First-principles data

MoSe2(0001) [P63/mmc] with a GaS(0001) [P63/mmc] overlayer / r2SCAN+rVV10 / work of separation 0.249 J/m² / shortest distance across 3.54 Å / interface dipole -0.0343 eV